r²SCAN gives Y3ONS2 (space group C2/m) a magnetization M of 0.00 Bohr magnetons per atom.